First-principles data

compound  symmetry  system  functional  result
Fe3Ir5  P2/m  -  PBEsol+DMFT  largest paramagnetic-state d-shell local moment at long times 1.398 μB; largest unscreened (instantaneous) d-shell local moment 2.217 μB; quasiparticle mass enhancement 1.978
TiYF6  No. 225  (110)-plane biaxial strain: -1%  PBEsol+DMFT  largest paramagnetic-state d-shell local moment at long times 0.978 μB; largest unscreened (instantaneous) d-shell local moment 1.210 μB
AlCuCoRu  No. 99  +1.5% [001]/[110] shear strain  PBEsol+DMFT  largest paramagnetic-state d-shell local moment at long times 0.509 μB; largest unscreened (instantaneous) d-shell local moment 1.496 μB; quasiparticle mass enhancement 1.602
FeMnGe  No. 59  under biaxial strain of +2.4% in the (001) plane, other dimensions fixed  PBEsol+DMFT  largest paramagnetic-state d-shell local moment at long times 2.970 μB; largest unscreened (instantaneous) d-shell local moment 3.257 μB
Cu7Nb  No. 225  (001)-plane biaxial strain: +0.8%  PBEsol+DMFT  largest paramagnetic-state d-shell local moment at long times 1.083 μB; largest unscreened (instantaneous) d-shell local moment 2.033 μB
Co3AsO8  No. 166  -  PBEsol+DMFT  largest paramagnetic-state d-shell local moment at long times 0.674 μB; largest unscreened (instantaneous) d-shell local moment 1.442 μB; quasiparticle mass enhancement 2.250
GaZn3Ir2Fe4Ru2Ti4  No. 42  -  PBEsol+DMFT  largest paramagnetic-state d-shell local moment at long times 1.286 μB; largest unscreened (instantaneous) d-shell local moment 2.078 μB; quasiparticle mass enhancement 1.939
PdTeSe  Pmn21  -  PBEsol+DMFT  largest paramagnetic-state d-shell local moment at long times 0.046 μB; largest unscreened (instantaneous) d-shell local moment 0.830 μB; quasiparticle mass enhancement 1.055